[r2SCAN meta-GGA] SrCu2 (I4_1/amd, no. 141): spectral width of the indefinite-permittivity range = 0.00 eV, mean interband ε″ (800–2500 nm) = 26